amorphous In-Ga-Zn-O (In:Ga:Zn = 3:2:1), O atom (bonded to 2 In and 1 Ga; 1.63 Å from the defect) at interstitial H (charge +1; as a hydroxyl; nearest metals In at 2.6 Å, In at 2.6 Å, Ga at 2.6 Å, Ga at 2.7 Å and In at 3.0 Å)
functional: DFT-r2SCAN
remark: not checked against measurements; a learned potential made the glass; without the cell's charged background, about 0.2 eV higher per unit of positive charge; with the core hole its sign may differ
initial-state O 1s core-level shift (CLS) from the mean O binding energy in the defect-free film: 0.12 eV
initial-state O 1s core-level binding energy shift relative to the same atom in the defect-free structure: 0.45 eV

amorphous In-Ga-O with In:Ga = 1:5, O atom (bonded to 3 Ga; 2.84 Å from the defect) at an O vacancy (charge +2; the missing O was bonded to 3 Ga; nearest metals Ga at 2.0 Å, Ga at 2.0 Å, Ga at 2.3 Å, Ga at 2.8 Å and Ga at 3.0 Å)
functional: DFT-r2SCAN
remark: not checked against measurements; a learned potential made the glass; without the cell's charged background, about 0.2 eV higher per unit of positive charge; with the core hole its sign may differ
initial-state O 1s core-level shift (CLS) from the mean O binding energy in the defect-free film: 0.69 eV
initial-state O 1s core-level binding energy shift relative to the same atom in the defect-free structure: 0.73 eV

amorphous Ga-Zn-O with Ga:Zn = 1:2, O atom (bonded to 1 Ga and 2 Zn; 1.71 Å from the defect) at interstitial H (charge -1; as a hydroxyl; nearest metals Zn at 2.4 Å, Zn at 2.4 Å, Zn at 2.4 Å, Zn at 2.7 Å and Ga at 2.9 Å)
functional: DFT-r2SCAN
remark: not checked against measurements; a learned potential made the glass; it may ionize in a larger cell; metals trap two of the electrons, and in HSE06 such forms are almost never as stable as charge +1; includes a lasting rearrangement of the glass; without the cell's charged background, about 0.2 eV higher per unit of positive charge; with the core hole its sign may differ
initial-state O 1s core-level shift (CLS) from the mean O binding energy in the defect-free film: -0.39 eV
initial-state O 1s core-level binding energy shift relative to the same atom in the defect-free structure: 0.30 eV

amorphous Ga-Zn-O with Ga:Zn = 5:1, O atom (bonded to 3 Ga and 1 Zn; 2.62 Å from the defect) at interstitial H (charge -1; as H on metal; nearest metals Ga at 1.5 Å, Zn at 2.2 Å, Ga at 2.7 Å, Ga at 3.0 Å and Ga at 3.3 Å)
functional: DFT-r2SCAN
remark: not checked against measurements; a learned potential made the glass; usually not the lowest form at this charge; includes a lasting rearrangement of the glass; without the cell's charged background, about 0.2 eV higher per unit of positive charge; with the core hole its sign may differ
initial-state O 1s core-level shift (CLS) from the mean O binding energy in the defect-free film: 0.03 eV
initial-state O 1s core-level binding energy shift relative to the same atom in the defect-free structure: 0.09 eV

amorphous In-Ga-O with In:Ga = 2:1, O atom (bonded to 2 In and 1 Ga; 3.06 Å from the defect) at interstitial H (charge -1; as H on metal; nearest metals Ga at 1.6 Å, In at 2.3 Å, In at 2.9 Å, In at 3.5 Å and In at 3.6 Å)
functional: DFT-r2SCAN
remark: not checked against measurements; a learned potential made the glass; usually not the lowest form at this charge; includes a lasting rearrangement of the glass; without the cell's charged background, about 0.2 eV higher per unit of positive charge; with the core hole its sign may differ
initial-state O 1s core-level shift (CLS) from the mean O binding energy in the defect-free film: -0.38 eV
initial-state O 1s core-level binding energy shift relative to the same atom in the defect-free structure: 0.15 eV

amorphous In-Zn-O with In:Zn = 1:3, O atom (bonded to 1 In and 4 Zn; 3.26 Å from the defect) at an O vacancy (charge 0; the missing O was bonded to 1 In and 3 Zn; nearest metals In at 1.7 Å, Zn at 1.8 Å, Zn at 2.1 Å, Zn at 2.5 Å and In at 3.3 Å)
functional: DFT-r2SCAN
remark: not checked against measurements; a learned potential made the glass; it may ionize in a larger cell; with the core hole its sign may differ
initial-state O 1s core-level shift (CLS) from the mean O binding energy in the defect-free film: 0.03 eV
initial-state O 1s core-level binding energy shift relative to the same atom in the defect-free structure: -0.12 eV

InGaZnO₄ (amorphous), O atom (bonded to 1 In and 2 Ga; 3.55 Å from the defect) at an O vacancy with one H 2.7 Å away (charge -1; as H on metal; the missing O was bonded to 1 In and 2 Zn; the metals nearest to the vacant site are Zn at 1.2 Å, Zn at 1.8 Å, In at 2.3 Å, Ga at 2.9 Å and Ga at 2.9 Å)
functional: DFT-r2SCAN
remark: not checked against measurements; a learned potential made the glass; metals trap two of the electrons, and in HSE06 such forms are almost never as stable as charge +1; without the cell's charged background, about 0.2 eV higher per unit of positive charge; with the core hole its sign may differ
initial-state O 1s core-level shift (CLS) from the mean O binding energy in the defect-free film: 0.15 eV
initial-state O 1s core-level binding energy shift relative to the same atom in the defect-free structure: -0.02 eV

amorphous In-Ga-O with In:Ga = 1:1, O atom (bonded to 2 In and 2 Ga; to 2 In and 1 Ga without the defect; 2.73 Å from the defect) at interstitial H (charge -1; as H on metal; nearest metals Ga at 1.8 Å, In at 2.1 Å, In at 2.3 Å, In at 3.0 Å and Ga at 3.3 Å)
functional: DFT-r2SCAN
remark: not checked against measurements; a learned potential made the glass; usually not the lowest form at this charge; without the cell's charged background, about 0.2 eV higher per unit of positive charge; with the core hole its sign may differ
initial-state O 1s core-level shift (CLS) from the mean O binding energy in the defect-free film: -0.22 eV
initial-state O 1s core-level binding energy shift relative to the same atom in the defect-free structure: -0.02 eV

amorphous In-Ga-Zn-O (In:Ga:Zn = 2:1:1), O atom (bonded to 2 In and 1 Ga; to 3 In and 1 Ga without the defect; 3.12 Å from the defect) at interstitial H (charge -1; as a hydroxyl; nearest metals Ga at 2.2 Å, Zn at 2.3 Å, In at 2.4 Å, In at 3.0 Å and In at 3.0 Å)
functional: DFT-r2SCAN
remark: not checked against measurements; a learned potential made the glass; it may ionize in a larger cell; metals trap two of the electrons, and in HSE06 such forms are almost never as stable as charge +1; without the cell's charged background, about 0.2 eV higher per unit of positive charge; with the core hole its sign may differ
initial-state O 1s core-level shift (CLS) from the mean O binding energy in the defect-free film: -0.48 eV
initial-state O 1s core-level binding energy shift relative to the same atom in the defect-free structure: 0.15 eV

amorphous In-Ga-Zn-O (In:Ga:Zn = 1:3:2), O atom (bonded to 1 Ga and 2 Zn; to 1 Ga and 3 Zn without the defect; 3.18 Å from the defect) at interstitial H (charge -1; as a hydroxyl; nearest metals Ga at 2.4 Å, Zn at 2.4 Å, In at 2.7 Å, Ga at 3.0 Å and Ga at 3.0 Å)
functional: DFT-r2SCAN
remark: not checked against measurements; a learned potential made the glass; metals trap two of the electrons, and in HSE06 such forms are almost never as stable as charge +1; without the cell's charged background, about 0.2 eV higher per unit of positive charge; with the core hole its sign may differ
initial-state O 1s core-level shift (CLS) from the mean O binding energy in the defect-free film: -0.68 eV
initial-state O 1s core-level binding energy shift relative to the same atom in the defect-free structure: -0.32 eV

amorphous In-Zn oxide (In:Zn = 1:2), O atom (bonded to 2 In and 1 Zn; 3.90 Å from the defect) at an O vacancy with one H 2.6 Å away (charge -1; as H on metal; the missing O was bonded to 2 In and 1 Zn; the metals nearest to the vacant site are Zn at 1.7 Å, In at 1.7 Å, In at 1.9 Å, In at 3.2 Å and Zn at 3.7 Å)
functional: DFT-r2SCAN
remark: not checked against measurements; a learned potential made the glass; metals trap two of the electrons, and in HSE06 such forms are almost never as stable as charge +1; without the cell's charged background, about 0.2 eV higher per unit of positive charge; with the core hole its sign may differ
initial-state O 1s core-level shift (CLS) from the mean O binding energy in the defect-free film: -0.29 eV
initial-state O 1s core-level binding energy shift relative to the same atom in the defect-free structure: 0.19 eV

amorphous In-Ga-O with In:Ga = 1:2, O atom (bonded to 3 Ga; 2.41 Å from the defect) at an O vacancy holding two H (charge 0; as two H on metals; the missing O was bonded to 3 Ga; nearest metals Ga at 1.9 Å, Ga at 2.3 Å, Ga at 2.4 Å, Ga at 2.9 Å and Ga at 3.0 Å)
functional: DFT-r2SCAN
remark: not checked against measurements; a learned potential made the glass; with the core hole its sign may differ
initial-state O 1s core-level shift (CLS) from the mean O binding energy in the defect-free film: 0.04 eV
initial-state O 1s core-level binding energy shift relative to the same atom in the defect-free structure: -0.19 eV

amorphous Ga-Zn-O with Ga:Zn = 1:1, O atom (neighbours Ga at 1.87 Å (which has 4 O), Ga at 1.93 Å (4 O), Zn at 1.97 Å (3 O), Ga at 2.19 Å (5 O); 3.08 Å from the defect) at interstitial H (charge -1; as H on metal; nearest metals Zn at 1.6 Å, Zn at 2.2 Å, Zn at 2.4 Å, Zn at 2.8 Å and Ga at 2.8 Å)
functional: DFT-r2SCAN
remark: not checked against measurements; a learned potential made the glass; usually not the lowest form at this charge; includes a lasting rearrangement of the glass; without the cell's charged background, about 0.2 eV higher per unit of positive charge; with the core hole its sign may differ
initial-state O 1s core-level shift (CLS) from the mean O binding energy in the defect-free film: 0.58 eV
initial-state O 1s core-level binding energy shift relative to the same atom in the defect-free structure: 0.68 eV

amorphous In-Ga-Zn-O (In:Ga:Zn = 2:1:3), O atom (bonded to 2 In and 1 Zn; 3.05 Å from the defect) at interstitial H (charge +1; as a hydroxyl; nearest metals Zn at 2.4 Å, In at 2.5 Å, Zn at 2.7 Å, In at 2.7 Å and Ga at 3.0 Å)
functional: DFT-r2SCAN
remark: not checked against measurements; a learned potential made the glass; includes a lasting rearrangement of the glass; without the cell's charged background, about 0.2 eV higher per unit of positive charge; with the core hole its sign may differ
initial-state O 1s core-level shift (CLS) from the mean O binding energy in the defect-free film: -0.31 eV
initial-state O 1s core-level binding energy shift relative to the same atom in the defect-free structure: 0.04 eV

amorphous Ga-Zn-O with Ga:Zn = 2:1, O atom (bonded to 3 Ga; 3.07 Å from the defect) at interstitial H (charge +1; as a hydroxyl; nearest metals Ga at 2.4 Å, Ga at 2.4 Å, Ga at 2.6 Å, Ga at 2.9 Å and Ga at 2.9 Å)
functional: DFT-r2SCAN
remark: not checked against measurements; a learned potential made the glass; includes a lasting rearrangement of the glass; without the cell's charged background, about 0.2 eV higher per unit of positive charge; with the core hole its sign may differ
initial-state O 1s core-level shift (CLS) from the mean O binding energy in the defect-free film: 0.60 eV
initial-state O 1s core-level binding energy shift relative to the same atom in the defect-free structure: -0.07 eV

amorphous Ga-Zn-O with Ga:Zn = 1:5, O atom (bonded to 1 Ga and 3 Zn; 2.91 Å from the defect) (the lower in shift of 2 such) at interstitial H (charge -1; as a hydroxyl; nearest metals Ga at 2.2 Å, Ga at 2.5 Å, Zn at 2.6 Å, Zn at 2.6 Å and Zn at 2.9 Å)
functional: DFT-r2SCAN
remark: not checked against measurements; a learned potential made the glass; it may ionize in a larger cell; metals trap two of the electrons, and in HSE06 such forms are almost never as stable as charge +1; without the cell's charged background, about 0.2 eV higher per unit of positive charge; with the core hole its sign may differ
initial-state O 1s core-level shift (CLS) from the mean O binding energy in the defect-free film: 0.25 eV
initial-state O 1s core-level binding energy shift relative to the same atom in the defect-free structure: 0.19 eV

amorphous In-Ga-Zn oxide (In:Ga:Zn = 2:3:1), O atom (bonded to 1 In and 2 Ga; 2.71 Å from the defect) at interstitial H (charge +1; as a hydroxyl; nearest metals Ga at 2.4 Å, Ga at 2.6 Å, In at 2.7 Å, Ga at 2.8 Å and Ga at 3.0 Å)
functional: DFT-r2SCAN
remark: not checked against measurements; a learned potential made the glass; without the cell's charged background, about 0.2 eV higher per unit of positive charge; with the core hole its sign may differ
initial-state O 1s core-level shift (CLS) from the mean O binding energy in the defect-free film: -0.05 eV
initial-state O 1s core-level binding energy shift relative to the same atom in the defect-free structure: -0.09 eV

amorphous In-Ga-Zn-O (In:Ga:Zn = 1:3:6), O atom (bonded to 3 Ga; 2.65 Å from the defect) at an O vacancy holding one H (charge -1; as H on metal; the missing O was bonded to 1 In, 1 Ga and 2 Zn; nearest metals Zn at 1.9 Å, Zn at 2.0 Å, Ga at 2.0 Å, In at 2.2 Å and Zn at 2.8 Å)
functional: DFT-r2SCAN
remark: not checked against measurements; a learned potential made the glass; it may ionize in a larger cell; metals trap two of the electrons, and in HSE06 such forms are almost never as stable as charge +1; without the cell's charged background, about 0.2 eV higher per unit of positive charge; with the core hole its sign may differ
initial-state O 1s core-level shift (CLS) from the mean O binding energy in the defect-free film: 0.06 eV
initial-state O 1s core-level binding energy shift relative to the same atom in the defect-free structure: -0.17 eV

amorphous In-Ga-Zn oxide (In:Ga:Zn = 1:2:1), O atom (bonded to 1 In and 2 Ga; 3.23 Å from the defect) at interstitial H (charge +1; as a hydroxyl; nearest metals Zn at 2.4 Å, Ga at 2.5 Å, In at 2.7 Å, Zn at 2.8 Å and Zn at 2.9 Å)
functional: DFT-r2SCAN
remark: not checked against measurements; a learned potential made the glass; without the cell's charged background, about 0.2 eV higher per unit of positive charge; with the core hole its sign may differ
initial-state O 1s core-level shift (CLS) from the mean O binding energy in the defect-free film: 0.25 eV
initial-state O 1s core-level binding energy shift relative to the same atom in the defect-free structure: 0.12 eV

amorphous In-Ga-Zn-O (In:Ga:Zn = 1:4:1), O atom (bonded to 3 Ga and 1 Zn; 2.94 Å from the defect) at an O vacancy holding one H (charge +1; as H on metal; the missing O was bonded to 2 Ga; nearest metals Ga at 1.8 Å, Ga at 2.4 Å, Zn at 2.7 Å, Ga at 2.9 Å and Zn at 3.0 Å)
functional: DFT-r2SCAN
remark: not checked against measurements; a learned potential made the glass; without the cell's charged background, about 0.2 eV higher per unit of positive charge; with the core hole its sign may differ
initial-state O 1s core-level shift (CLS) from the mean O binding energy in the defect-free film: 0.43 eV
initial-state O 1s core-level binding energy shift relative to the same atom in the defect-free structure: 0.10 eV

amorphous In-Zn-O with In:Zn = 1:5, O atom (bonded to 4 Zn; 3.33 Å from the defect) at an O vacancy (charge +2; the missing O was bonded to 4 Zn; nearest metals Zn at 2.0 Å, Zn at 2.1 Å, Zn at 2.3 Å, Zn at 2.5 Å and Zn at 3.3 Å)
functional: DFT-r2SCAN
remark: not checked against measurements; a learned potential made the glass; includes a lasting rearrangement of the glass; without the cell's charged background, about 0.2 eV higher per unit of positive charge; with the core hole its sign may differ
initial-state O 1s core-level shift (CLS) from the mean O binding energy in the defect-free film: 0.41 eV
initial-state O 1s core-level binding energy shift relative to the same atom in the defect-free structure: 0.25 eV

Ga₂O₃ (amorphous), O atom (bonded to 3 Ga; 2.52 Å from the defect) at interstitial H (charge -1; as H on metal; nearest metals Ga at 1.6 Å, Ga at 2.3 Å, Ga at 3.0 Å, Ga at 3.1 Å and Ga at 3.2 Å)
functional: DFT-r2SCAN
remark: not checked against measurements; a learned potential made the glass; usually not the lowest form at this charge; without the cell's charged background, about 0.2 eV higher per unit of positive charge; with the core hole its sign may differ
initial-state O 1s core-level shift (CLS) from the mean O binding energy in the defect-free film: -0.15 eV
initial-state O 1s core-level binding energy shift relative to the same atom in the defect-free structure: -0.07 eV

amorphous In-Zn oxide (In:Zn = 1:1), O atom (bonded to 1 In and 3 Zn; to 1 In and 2 Zn without the defect; 3.19 Å from the defect) at interstitial H (charge +1; as a hydroxyl; nearest metals Zn at 2.5 Å, Zn at 2.6 Å, Zn at 2.6 Å, In at 2.6 Å and In at 2.8 Å)
functional: DFT-r2SCAN
remark: not checked against measurements; a learned potential made the glass; without the cell's charged background, about 0.2 eV higher per unit of positive charge; with the core hole its sign may differ
initial-state O 1s core-level shift (CLS) from the mean O binding energy in the defect-free film: -0.13 eV
initial-state O 1s core-level binding energy shift relative to the same atom in the defect-free structure: 0.37 eV

amorphous In-Ga-Zn-O (In:Ga:Zn = 10:1:1), O atom (neighbours In at 2.04 Å (which has 5 O), In at 2.07 Å (5 O), In at 2.15 Å (6 O); 2.74 Å from the defect) at an O vacancy holding one H (charge -1; as H on metal; the missing O was bonded to 3 In and 1 Zn; nearest metals In at 2.1 Å, In at 2.1 Å, Zn at 2.2 Å, In at 2.6 Å and Zn at 3.7 Å)
functional: DFT-r2SCAN
remark: not checked against measurements; a learned potential made the glass; it may ionize in a larger cell; metals trap two of the electrons, and in HSE06 such forms are almost never as stable as charge +1; without the cell's charged background, about 0.2 eV higher per unit of positive charge; with the core hole its sign may differ
initial-state O 1s core-level shift (CLS) from the mean O binding energy in the defect-free film: -0.32 eV
initial-state O 1s core-level binding energy shift relative to the same atom in the defect-free structure: -0.96 eV

amorphous In-Ga-Zn oxide (In:Ga:Zn = 3:1:2), O atom (bonded to 2 In and 2 Zn; 2.68 Å from the defect) at an O vacancy with one H 3.3 Å away (charge -1; as H on metal; the missing O was bonded to 3 In and 1 Zn; the metals nearest to the vacant site are In at 1.7 Å, In at 2.1 Å, In at 2.5 Å, In at 2.7 Å and Zn at 3.7 Å)
functional: DFT-r2SCAN
remark: not checked against measurements; a learned potential made the glass; it may ionize in a larger cell; metals trap two of the electrons, and in HSE06 such forms are almost never as stable as charge +1; without the cell's charged background, about 0.2 eV higher per unit of positive charge; with the core hole its sign may differ
initial-state O 1s core-level shift (CLS) from the mean O binding energy in the defect-free film: 0.26 eV
initial-state O 1s core-level binding energy shift relative to the same atom in the defect-free structure: 0.20 eV

amorphous In2O3, O atom (bonded to 3 In; 3.14 Å from the defect) at interstitial H (charge +1; as a hydroxyl; nearest metals In at 2.6 Å, In at 2.7 Å, In at 2.8 Å, In at 2.9 Å and In at 2.9 Å)
functional: DFT-r2SCAN
remark: not checked against measurements; a learned potential made the glass; without the cell's charged background, about 0.2 eV higher per unit of positive charge; with the core hole its sign may differ
initial-state O 1s core-level shift (CLS) from the mean O binding energy in the defect-free film: -0.08 eV
initial-state O 1s core-level binding energy shift relative to the same atom in the defect-free structure: 0.06 eV

amorphous In-Ga-Zn oxide (In:Ga:Zn = 5:1:6), O atom (bonded to 1 In, 1 Ga and 1 Zn; 2.93 Å from the defect) at an O vacancy holding one H (charge +1; as H on metal; the missing O was bonded to 2 In and 1 Ga; nearest metals Ga at 1.8 Å, In at 2.5 Å, In at 2.5 Å, Zn at 3.2 Å and In at 3.6 Å)
functional: DFT-r2SCAN
remark: not checked against measurements; a learned potential made the glass; without the cell's charged background, about 0.2 eV higher per unit of positive charge; with the core hole its sign may differ
initial-state O 1s core-level shift (CLS) from the mean O binding energy in the defect-free film: -0.11 eV
initial-state O 1s core-level binding energy shift relative to the same atom in the defect-free structure: 0.13 eV

amorphous In-Ga-O with In:Ga = 3:1, O atom (bonded to 3 In and 1 Ga; 3.40 Å from the defect) at an O vacancy (charge 0; the missing O was bonded to 2 In and 1 Ga; nearest metals In at 1.9 Å, In at 2.1 Å, Ga at 2.1 Å, In at 3.4 Å and In at 3.5 Å)
functional: DFT-r2SCAN
remark: not checked against measurements; a learned potential made the glass; it may ionize in a larger cell; with the core hole its sign may differ
initial-state O 1s core-level shift (CLS) from the mean O binding energy in the defect-free film: 0.33 eV
initial-state O 1s core-level binding energy shift relative to the same atom in the defect-free structure: -0.18 eV

amorphous In-Zn-O with In:Zn = 5:1, O atom (bonded to 2 In and 2 Zn; 2.94 Å from the defect) at an O vacancy (charge 0; the missing O was bonded to 3 In; nearest metals In at 1.5 Å, In at 1.9 Å, In at 2.7 Å, In at 2.8 Å and Zn at 2.9 Å)
functional: DFT-r2SCAN
remark: not checked against measurements; a learned potential made the glass; with the core hole its sign may differ
initial-state O 1s core-level shift (CLS) from the mean O binding energy in the defect-free film: 0.07 eV
initial-state O 1s core-level binding energy shift relative to the same atom in the defect-free structure: 0.25 eV

amorphous In-Ga-Zn-O (In:Ga:Zn = 2:1:2), O atom (bonded to 3 In and 1 Ga; 2.98 Å from the defect) at an O vacancy holding one H (charge -1; as H on metal; the missing O was bonded to 3 In and 1 Zn; nearest metals In at 1.8 Å, In at 2.2 Å, Zn at 2.2 Å, In at 2.3 Å and Zn at 3.7 Å)
functional: DFT-r2SCAN
remark: not checked against measurements; a learned potential made the glass; it may ionize in a larger cell; metals trap two of the electrons, and in HSE06 such forms are almost never as stable as charge +1; without the cell's charged background, about 0.2 eV higher per unit of positive charge; with the core hole its sign may differ
initial-state O 1s core-level shift (CLS) from the mean O binding energy in the defect-free film: 0.17 eV
initial-state O 1s core-level binding energy shift relative to the same atom in the defect-free structure: 0.03 eV

amorphous In-Ga-Zn-O (In:Ga:Zn = 4:1:1), O atom (bonded to 4 In; to 3 In without the defect; 3.08 Å from the defect) at an O vacancy holding one H (charge +1; as H on metal; the missing O was bonded to 3 In; nearest metals In at 2.1 Å, In at 2.2 Å, In at 2.9 Å, In at 3.7 Å and In at 3.7 Å)
functional: DFT-r2SCAN
remark: not checked against measurements; a learned potential made the glass; without the cell's charged background, about 0.2 eV higher per unit of positive charge; with the core hole its sign may differ
initial-state O 1s core-level shift (CLS) from the mean O binding energy in the defect-free film: -0.48 eV
initial-state O 1s core-level binding energy shift relative to the same atom in the defect-free structure: 0.09 eV

amorphous In-Ga-Zn-O (In:Ga:Zn = 3:1:1), O atom (bonded to 2 In and 1 Ga; 2.87 Å from the defect) at an O vacancy (charge +2; the missing O was bonded to 3 In and 1 Zn; nearest metals In at 2.2 Å, In at 2.4 Å, Zn at 2.7 Å, In at 2.7 Å and Zn at 2.9 Å)
functional: DFT-r2SCAN
remark: not checked against measurements; a learned potential made the glass; without the cell's charged background, about 0.2 eV higher per unit of positive charge; with the core hole its sign may differ
initial-state O 1s core-level shift (CLS) from the mean O binding energy in the defect-free film: -0.05 eV
initial-state O 1s core-level binding energy shift relative to the same atom in the defect-free structure: 0.29 eV